compound, space group, functional, remark, alloy formation energy referenced to the Fm-3m phases of lead and aluminum [meV atom⁻¹]
AlPb3, Pm-3m, PBEsol, doubtful: the cell and its end members may not have kept one structure, 176.6